Computed values

r2SCAN+rVV10 run on dehydrated a-SiO₂ surface carrying free OH groups (1.4 per nm²) alongside strained, exposed Si atoms, surface Si atom (bonded to 3 O, and to C of the adsorbate; 1.3 Å below the adsorbate-free surface's top heavy atom) beside reacted CF2 (inserted into a surface Si-O bond), coverage 0.69 per nm² (remark: one small patch, and a learned potential made the glass; the surface is metastable, as it has a lower form; other products may be lower) finished: minimum bond distance r_min(Si–O) = 1.63 Å, longest Si-O bond distance = 1.66 Å, Si–C bond length to the adsorbate = 1.93 Å
r2SCAN+rVV10 run on bare, unpassivated amorphous InGaZnO₄, Si atom (in C6H15O3Si; bonded to 3 O, and to O of the surface) of reacted Si(OEt)4 (split into C6H15O3Si (on O and Zn) and C2H5O (on Zn)), coverage 0.86 per nm² (remark: one small patch, and a learned potential made the glass; other products may be lower) finished: minimum bond distance r_min(Si–O) = 1.61 Å, longest Si-O bond distance = 1.65 Å, Si–O(surf) bond length = 1.61 Å, height above the topmost non-hydrogen atom of the adsorbate-free surface = -0.3 Å